We ran rVV10 on ZrS3 in P21/m and found that its lowest optical phonon at the zone centre (negative if imaginary) is 78.76 cm⁻¹.